Crystal	Case	Method	Remark	Result
gas-phase reaction AlCl(NMe2)2 → Al(NMe2)2 + Cl	-	CCSD(T)//PBE0-D3(BJ)	not checked against measurements	ΔH_diss(298 K) of the bond 504.8 kJ/mol
gas-phase reaction ScCp2(vinyl) → ScCp2 + vinyl	-	PBE0-D3(BJ)	not checked against measurements	ΔH_diss(298 K) of the bond 287.8 kJ/mol; ΔS of reaction at T = 298 K and p = 1 bar 186 J/(mol K)
gas-phase reaction SiMe3(dmae) → SiMe3 + dmae	dmae: 2-dimethylaminoethoxo	ωB97M-V//PBE0-D3(BJ)	not checked against measurements	ΔH_diss(298 K) of the bond 494.6 kJ/mol; ΔrG (298 K, 1 bar) 436 kJ/mol; ΔrG (500 K, 1 bar) 395 kJ/mol; ΔrG (700 K, 1 bar) 353 kJ/mol
gas-phase reaction CoCp(CO)2 → Co(CO)2 + Cp	-	CCSD(T)//PBE0-D3(BJ)	not checked against measurements; a large T1 diagnostic	ΔH_diss(298 K) of the bond 395.8 kJ/mol